Computed values

With rev-vdW-DF2//r2SCAN+rVV10, we obtain for the reaction Mo(CO)6 → Mo(CO)5* + CO at a full inhibitor layer of iodoethane (bound by EtI + H* → C2H5* + HI; 4.5 per nm²), less one molecule per cell, on OH-terminated amorphous Al2O3 (7.2 OH nm⁻²) (in-plane cell area 1.11 nm²) (remark: not checked against measurements; an unconfirmed saddle; one patch of a glass that a learned potential made; the slab has a lower form) a saddle-point energy relative to the isolated reactants of 0.94 eV and a transition-state energy relative to the adsorbed state of 1.40 eV. Calculations on the reaction O-H* + MoO2Cl2 → O-MoOCl2(OH)* at a full inhibitor layer of trimethoxy(propyl)silane (bound by Si(nPr)(OMe)3 + H* → SiC5H13O2* + CH4O; 1.8 per nm²) on TiN(111) capped by 1 ML O in the next-layer N positions, with one in three O bearing H (in-plane cell area 1.62 nm²) with rev-vdW-DF2//r2SCAN+rVV10 (remark: not checked against measurements; from a constrained structure, not a true saddle) yield a saddle-point energy relative to the isolated reactants of -0.51 eV and a ΔE‡ shift of the TS level by the inhibitor (inhibited − uninhibited, best site on each) of -0.18 eV. With r2SCAN+rVV10, we obtain for the reaction N-H* + Mo(NMe2)4 → N-Mo(NMe2)3* + HNMe2 (Mo(NMe2)4 = tetrakis(dimethylamido)molybdenum) at a full inhibitor layer of acetic acid (bound by AcOH + NH2* → C2H3O2* + NH3; 4.3 per nm²), less one molecule per cell, on amorphous Si3N4 with surface densities of 4.3 NH2 and 4.3 NH per nm² (in-plane cell area 1.16 nm²) (remark: not checked against measurements; its edge-sharing tetrahedra may be unusually reactive; one patch of a glass that a learned potential made; the slab has a lower form) a saddle-point energy relative to the isolated reactants of 0.83 eV, a transition-state energy relative to the adsorbed state of 1.63 eV, a ΔE‡ shift of the TS level by the inhibitor (inhibited − uninhibited, best site on each) of 0.95 eV and a ΔE_rxn (separated reactants → separated products) of -0.13 eV. Calculations on the reaction [C4H9S]* + HfI4 → I* + [C4H9S]HfI3 at a full inhibitor layer of butanethiol (bound by BuSH → C4H9S* + ½ H2; 6.1 per nm²) on clean Cu(111) (in-plane cell area 1.48 nm²) with optB88-vdW//r2SCAN+rVV10 (remark: not checked against measurements; a higher saddle may lie on the way; a surface atom is drawn up, over an unknown barrier; an inhibitor lifts off the surface, over an unknown barrier; includes a rearrangement of the surface; the top may be a constrained point on the way into the layer) yield a saddle-point energy relative to the isolated reactants of 1.33 eV.